Task: estimate the SevenNet-l3i5 (machine-learned potential) result for NaAu₂N (space group P4/mmm, No. 123).
Answer: isotropic shear modulus μ (Hill approximation) 18.42 GPa, polycrystalline Young's modulus (Hill) 50.75 GPa, elastic stiffness c11 234.4 GPa, elastic stiffness c12 128.4 GPa, elastic stiffness c13 8.49 GPa and elastic stiffness c33 58.53 GPa

Task: estimate the MACE-MPA-0 (machine-learned potential) result for CdSc₂SnO₆ (space group P-6m2, No. 187).
Answer: isotropic shear modulus μ (Hill approximation) 20.02 GPa, polycrystalline Young's modulus (Hill) 56.65 GPa, elastic stiffness c11 200.4 GPa, elastic stiffness c12 186.8 GPa, elastic stiffness c13 79.49 GPa and elastic stiffness c33 92.20 GPa

Task: estimate the PET-OMat-S (machine-learned potential) result for GeSi₂C₃ (space group P6₃mc, No. 186) (lattice parameters set to SnSi₂C₃ values).
Answer: isotropic shear modulus μ (Hill approximation) 141.8 GPa, polycrystalline Young's modulus (Hill) 301.2 GPa, elastic stiffness c11 320.9 GPa, elastic stiffness c12 28.17 GPa, elastic stiffness c13 0.46 GPa and elastic stiffness c33 332.3 GPa

Q: What does MACE-MPA-0 (machine-learned potential) give for Sr₂InTaO₆ (space group P4/mmm, No. 123)?
A: The isotropic shear modulus μ (Hill approximation) is 73.89 GPa, the polycrystalline Young's modulus (Hill) is 189.9 GPa, the elastic stiffness c11 is 296.3 GPa, the elastic stiffness c12 is 80.97 GPa, the elastic stiffness c13 is 78.22 GPa and the elastic stiffness c33 is 259.4 GPa.